Calculated properties

Q: What does DFT-r2SCAN give for Cd6Hg2PS7 (Cmm2, no. 35) (middle dopant pair)?
A: The shortest P···P pair distance d_min is 5.816 Å.

Q: What does N12-SX give for a (100)-oriented surface of Rb2HgGeSe4 (I-4, no. 82) (7.7-Å-thick slab)?
A: The ionization potential is 5.5 eV.